r²SCAN+rVV10 predicts that the (20-1) surface of BiTeSe (C2/m) (ending in Se over Te) has a direction-averaged surface stress (tensile positive) of 0.3 N/m. r2SCAN gives the (100) surface of Ca3Cu4Si4 (Immm) (ending in Ca3Cu4Si4 over Ca3Cu4Si4) a vertical relaxation of surface copper (negative towards the centre of the slab) of -0.20 Å. r²SCAN with HSE06 band edges predicts that Y on Tb's site in Rb2TbYO4 (P-3m1) (in the growth that favours it most) has a formation energy ΔEf with the Fermi level at the center of the bandgap of -0.04 eV. r2SCAN gives tantalum dissolved at low concentration in monoclinic CaGa4 (C2/m) (remark: it replaces Ga) a ΔH_soln (at solute saturation) of 1.43 eV and a volume change of 3.9 Å³ per solute atom.